With PBE, we obtain for PtZr3 in Pm-3n, No. 223 a shear modulus of 33.7 GPa and a tensile modulus of 93 GPa.
With r2SCAN+rVV10, we obtain for TlPrHgTe3 in Cmcm a shear modulus of 11 GPa and a tensile modulus of 29 GPa.